DFT results

r2SCAN predicts that a missing Be atom (V(Be)) in wurtzite BeO in P6_3mc, #186 (net charge -2 e) (remark: such values missed their lab check, which had only other elements) has a ΔEB(Be 1s) relative to the perfect crystal (initial state, mean of 11 atoms 2.6 Å from the defect centre) of -1.57 eV and an initial-state ΔBE(Be 1s) vs. defect-free crystal (single atom at r = 2.7 Å from defect center) of -1.58 eV.